DFT results

Compound  Symmetry  Case  Theory  Substitution energy [eV]
Al6Cu3Ni2Pt  P4mm  Pd_Ni (site 1 of 2), 1 out of 8  DFT (PBEsol)  -0.35